{"compound": "adsorbate-free Si0.5Ge0.5(001)-2×1", "system": "gain peak (mostly the Si-H stretch of SiH bonded to two Ge and Si) in the infrared difference spectrum (after less before, reacting groups only, field normal to the surface, 20 cm-1 line width) of the step BH3(g) → BH2* + H* (at the two atoms of one dimer (bare Si and bare Si)), 2.5 nm² cell", "method": "r2SCAN+rVV10", "remark": "not checked against measurements; the product may have lower forms", "integrated absorption intensity A gained per cell, as for one IR line of equal height [km/mol]": 7.7}
{"compound": "α-cristobalite SiO2(101) surface with 4.9 single silanol groups per nm²", "system": "gain peak (mostly the antisymmetric N-C stretch of CH3 bonded to N) in the infrared difference spectrum (after less before, reacting groups only, field normal to the surface, 20 cm-1 line width) of the step Zr-O-H* + Hf(NMe2)4 → Zr-O-Hf(NMe2)3* + HNMe2 (earlier: ZrCl4 binds at O-H and loses Cl as HCl, then H2O replaces the grafted group's Cl with OH, releasing HCl (three times)), 1.6 nm² cell", "method": "r2SCAN+rVV10", "remark": "not checked against measurements; the product may have lower forms", "integrated absorption intensity A gained per cell, as for one IR line of equal height [km/mol]": 15}
{"compound": "hydroxylated MgO(111), with 13.1 bridging OH per nm²", "system": "gain peak (mostly the O-H stretch of hydrogen-bonded OH bonded to three Mg; the lower in wavenumber of 2 such) in the infrared difference spectrum (after less before, reacting groups only, field normal to the surface, 20 cm-1 line width) of the step O-H* + Hf(NMe2)4 → O-Hf(NMe2)3* + HNMe2, 0.9 nm² cell", "method": "r2SCAN+rVV10", "remark": "not checked against measurements; the product may have lower forms", "integrated absorption intensity A gained per cell, as for one IR line of equal height [km/mol]": 160}
{"compound": "β-Si3N4(0001) surface terminated with 6.0 NH2 and 6.0 NH per nm²", "system": "gain peak (mostly the N-H stretch of hydrogen-bonded NH2 bonded to Hf and Si) in the infrared difference spectrum (after less before, reacting groups only, field normal to the surface, 20 cm-1 line width) of the step N-H* + HfI4 → N-HfI3* + HI, 1.5 nm² cell", "method": "r2SCAN+rVV10", "remark": "not checked against measurements; the product may have lower forms", "integrated absorption intensity A gained per cell, as for one IR line of equal height [km/mol]": 17}
{"compound": "Ge(111) with each topmost Ge atom capped by a single H", "system": "gain peak (mostly the antisymmetric deformation of CH3 bonded to N; the higher in wavenumber of 2 such) in the infrared difference spectrum (after less before, reacting groups only, field normal to the surface, 20 cm-1 line width) of the step Ge-H* + Hf(NMe2)4 → Ge-Hf(NMe2)3* + HNMe2, 1.2 nm² cell", "method": "r2SCAN+rVV10", "remark": "not checked against measurements; the product may have lower forms", "integrated absorption intensity A gained per cell, as for one IR line of equal height [km/mol]": 7.5}
{"compound": "4H-SiC(0001), with one H on each top Si atom", "system": "gain peak (mostly the symmetric C-H stretch of CH3 bonded to N) in the infrared difference spectrum (after less before, reacting groups only, field normal to the surface, 20 cm-1 line width) of the step Si-H* + Hf(NMe2)4 → Si-Hf(NMe2)3* + HNMe2, 1.0 nm² cell", "method": "r2SCAN+rVV10", "remark": "not checked against measurements; the product may have lower forms", "integrated absorption intensity A gained per cell, as for one IR line of equal height [km/mol]": 42}
{"compound": "Ir(111) covered by a quarter monolayer of fcc-hollow O in a (2×2) structure", "system": "gain peak (mostly the C-C stretch of CH bonded to two C and Pt; the higher in wavenumber of 2 such) in the infrared difference spectrum (after less before, reacting groups only, field normal to the surface, 20 cm-1 line width) of the step Pt(MeCp)Me3 → C9H15Pt* + H* (Pt(MeCp)Me3 dissociates at a C-H bond of the ring's methyl), 1.0 nm² cell", "method": "r2SCAN+rVV10", "remark": "not checked against measurements; the product may have lower forms", "integrated absorption intensity A gained per cell, as for one IR line of equal height [km/mol]": 2.5}